Simulation summary

compound	space group	case	method	remark	result
tetragonal ZrTiN2	I41/amd	(001) surface, 6.6 Å thick layer	HSE06 hybrid DFT	-	WF 2.3 eV
Ge3Si6C	R3m	-	GGA-PBEsol	-	heat of formation 0.2 eV per atom
Sb2AsSe2	C2/m	-	PET-OMat-S (machine-learned potential)	doubtful: it includes the strain energy of another functional's geometry	heat of formation -0.1 eV per atom
hexagonal HfPo	P63/mmc	neutral Po vacancy defect, 36-atom simulation cell, Hf-rich chemical potentials	PET-MAD-S 1.6 (machine-learned potential)	-	defect formation energy 0.3 eV
rhombohedral Ta7Cu6	R-3m	Ta-site Zr (12-fold site), site fraction 1/28	HSE06 hybrid DFT	-	ΔE_sub 0.2 eV
monoclinic Ta3NbAs4Se4	C2	-	GGA-PBEsol	-	heat of formation -0.6 eV per atom
tetragonal AgLiMnAsTe4	I-4	-	GGA-PBEsol	-	mean density of states in a window of roughly ±0.4 eV centred on E_F 0.295 states/eV per atom; DOS spin polarization near E_F 48.31 %; largest local spin magnetic moment μ_spin 3.664 Bohr magnetons; enthalpy of mixing ΔH_mix from the I-42m end members AgLi2AsTe4 and AgMn2AsTe4 -47.72 meV atom⁻¹
tetragonal CdZn3S2Se2	P-4m2	neutral Cd interstitial, 32-site supercell	r2SCAN meta-GGA	-	maximum change in position of a host atom 0.301 angstrom
monoclinic Cr2Rh5	C2/c	(001) surface, 6.7 Å thick layer	PBEsol+DMFT	-	long-time d-shell moment in the paramagnet (maximum over sites) 3.946 Bohr magnetons; largest instantaneous d-shell magnetic moment 4.108 Bohr magnetons
hexagonal Ta2MoN3	P-6m2	(11-20) surface, 7.3 Å thick layer	HISS	doubtful: it includes the strain energy of another functional's geometry	surface energy 2.9 J/m^2
trigonal BaCu2Se2	P-3m1	(11-20) surface, 6.3 Å thick layer	HSE06 hybrid DFT	-	electron affinity 2.0 eV
Ba2CPNBr2	Cm	-	r2SCAN meta-GGA	doubtful: the cell and its end members may not have kept one structure	enthalpy of mixing ΔH_mix from the C2/m end members Ba2CN2Br2 and Ba2CP2Br2 21.82 meV atom⁻¹